Calculated properties

| compound | system | functional | remark | segregation energy from an interstitial site in bulk CoSi (negative if bound) (most stable site) [eV] |
|---|---|---|---|---|
| interstitial C at the coincidence interface of B20 CoSi(001) with O-terminated α-quartz SiO2(0001) | 1 solute per 1.54 nm², 8:7 surface unit cell match, twist angle 0°, SiO2 strain 2.9% and 1.8% | r2SCAN meta-GGA | not checked against measurements; an idealized interface, with no sites tried inside the SiO2; the partner has distorted; may not be fully relaxed; the host has moments that may be an artifact; the interface was relaxed in a higher electronic state | -4.07 |